Calculations on the band of the antisymmetric C-H stretch of CH2 bonded to C and O (mixed with the antisymmetric C-H stretch of CH3 bonded to C; one mode per cell) at the reacting site after the step O-H* + SiMe3(OEt) → O-SiMe2(OEt)* + CH4 on amorphous SiO2 surface carrying 4.1 × 10¹⁴ OH/cm² (1.5 nm² cell) with r2SCAN+rVV10 (remark: one small patch, and a learned potential made the glass; the product may have lower forms) yield an average length of the bonds undergoing the stretching vibration of 1.093 Å and a Cartesian interatomic force constant along the bond of 29.8 eV/Å².